Simulation summary

compound	symmetry	method	B_0 [GPa]	expt.
Nb2Ge	P-3m1	PET-OMat-S (machine-learned potential)	152	-
Hg2ZnS2Se	P3m1	Stillinger-Weber (force field)	70	-
NiZrF6	Fm-3m	DFT-PBE	83	-
YAl2	Fd-3m	DFT-r2SCAN	85	bulk modulus = 80 GPa